When V4MnNiIrSn in R-3m is calculated with r2SCAN meta-GGA (remark: the magnetic order is undecided), the largest atomic moment is 2.75 μB, the magnetisation is 0.01 T and the size of the spin polarisation at Fermi level is 36 %. When LaCr7V6O18 in R3, rhombohedral is calculated with HSE06 hybrid DFT, the largest atomic moment is 2.38 μB and the magnetisation is 0.11 T. When Ba2Sr6Ti5Re3O24 in Cmm2, orthorhombic is calculated with r2SCAN+U (remark: the magnetic order is undecided), the largest atomic moment is 1.18 μB, the magnetisation is 0.07 T, the size of the spin polarisation at Fermi level is 22 % and the lead of parallel spins over the best other order is -126 meV per magnetic atom. When Ti9Mo3Al4 in Pm-3m, cubic is calculated with r2SCAN meta-GGA, the largest atomic moment is 1.40 μB, the magnetisation is 0.00 T, the size of the spin polarisation at Fermi level is 0.00 % and the lead of parallel spins over the best other order is -23 meV per magnetic atom. We ran r2SCAN meta-GGA on Ta2VMnFe2Sb3 in P3m1 (remark: the magnetic order is undecided) and found that its largest atomic moment is 2.67 μB, its magnetisation is 0.07 T and its size of the spin polarisation at Fermi level is 100 %. When Pt2MnAl in I4/mmm, tetragonal is calculated with r2SCAN meta-GGA, the largest atomic moment is 3.97 μB, the magnetisation is 0.88 T, the size of the spin polarisation at Fermi level is 15 % and the lead of parallel spins over the best other order is 53 meV per magnetic atom. When ordered Cs0.5Rb0.5Cu2F6 in C2, monoclinic is calculated with r2SCAN+U+rVV10, the largest atomic moment is 1.17 μB, the magnetisation is 0.00 T and the lead of parallel spins over the best other order is -49 meV per magnetic atom. When Cu2Au4O3 in R-3m, rhombohedral is calculated with r2SCAN meta-GGA, the largest atomic moment is 0.72 μB, the magnetisation is 0.00 T, the size of the spin polarisation at Fermi level is 0.00 % and the lead of parallel spins over the best other order is -16 meV per magnetic atom. We ran r2SCAN+U on Zn5FeScO8 in R3m, rhombohedral and found that its largest atomic moment is 3.77 μB, its magnetisation is 0.00 T and its lead of parallel spins over the best other order is -230 meV per magnetic atom. When Cr2GeC MAX phase in P63/mmc is calculated with r2SCAN meta-GGA, the largest atomic moment is 1.94 μB, the magnetisation is 0.00 T, the size of the spin polarisation at Fermi level is 0.00 % and the lead of parallel spins over the best other order is -52 meV per magnetic atom. When CuCoInO4 in Imma, orthorhombic is calculated with r2SCAN+U (remark: the magnetic order is undecided), the largest atomic moment is 2.49 μB, the magnetisation is 0.00 T and the lead of parallel spins over the best other order is -50.8 meV per magnetic atom. We ran r2SCAN meta-GGA on TbCrMo5S8 in P1, triclinic (remark: 4f moments left out) and found that its largest atomic moment is 1.59 μB, its magnetisation is 0.00 T and its lead of parallel spins over the best other order is -4 meV per magnetic atom. When CrZn3P4 in I-42m, tetragonal is calculated with r2SCAN+rVV10, the largest atomic moment is 0.95 μB, the magnetisation is 0.01 T, the size of the spin polarisation at Fermi level is 52 % and the lead of parallel spins over the best other order is 18 meV per magnetic atom. When Ni2CoMoO6 in P2/c, monoclinic is calculated with r2SCAN+U, the largest atomic moment is 2.58 μB, the magnetisation is 0.00 T and the lead of parallel spins over the best other order is -33 meV per magnetic atom. When Co2GaTaS6 in P6_3/mmc, hexagonal is calculated with r2SCAN+rVV10 (remark: the magnetic order is undecided), the largest atomic moment is 2.05 μB, the magnetisation is 0.02 T, the size of the spin polarisation at Fermi level is 13 % and the lead of parallel spins over the best other order is -2 meV per magnetic atom. When La2MgNiO5 in P2_1/m, monoclinic is calculated with r2SCAN+U, the largest atomic moment is 1.66 μB, the magnetisation is 0.00 T and the lead of parallel spins over the best other order is -82.1 meV per magnetic atom. When CrNiAg2 in Pma2, orthorhombic is calculated with r2SCAN meta-GGA (remark: the magnetic order is undecided), the largest atomic moment is 3.05 μB, the magnetisation is 0.12 T and the size of the spin polarisation at Fermi level is 39 %. When Fe4NiPt2Ga in I4/mmm is calculated with r2SCAN meta-GGA, the largest atomic moment is 3.03 μB, the magnetisation is 1.43 T, the size of the spin polarisation at Fermi level is 57 % and the lead of parallel spins over the best other order is 90 meV per magnetic atom. When Fe2Ni2PdAs4 in P4/mmm, tetragonal is calculated with r2SCAN+rVV10 (remark: the magnetic order is undecided), the largest atomic moment is 2.69 μB, the magnetisation is 0.45 T, the size of the spin polarisation at Fermi level is 12 % and the lead of parallel spins over the best other order is 4 meV per magnetic atom. We ran r2SCAN meta-GGA on Ni2VGe in P6_3/mmc, hexagonal and found that its largest atomic moment is 1.37 μB, its magnetisation is 0.00 T, its size of the spin polarisation at Fermi level is 0.00 % and its lead of parallel spins over the best other order is -55 meV per magnetic atom. When Co6AlSi in P4/mmm is calculated with r2SCAN meta-GGA, the largest atomic moment is 1.96 μB, the magnetisation is 1.20 T, the size of the spin polarisation at Fermi level is 21 % and the lead of parallel spins over the best other order is 147 meV per magnetic atom. When Mn3FeGe3 in P-31m, trigonal is calculated with r2SCAN meta-GGA (remark: the magnetic order is undecided), the largest atomic moment is 3.48 μB, the magnetisation is 1.35 T, the size of the spin polarisation at Fermi level is 20 % and the lead of parallel spins over the best other order is 3 meV per magnetic atom. When Sc2In in P63/mmc is calculated with r2SCAN meta-GGA (remark: the magnetic order is undecided), the largest atomic moment is 0.42 μB, the magnetisation is 0.16 T, the size of the spin polarisation at Fermi level is 81 % and the lead of parallel spins over the best other order is 1 meV per magnetic atom. When CoIr2S5 in P6_3/mmc, hexagonal is calculated with r2SCAN+rVV10 (remark: the magnetic order is undecided), the largest atomic moment is 0.81 μB, the magnetisation is 0.11 T, the size of the spin polarisation at Fermi level is 7 % and the lead of parallel spins over the best other order is 2 meV per magnetic atom.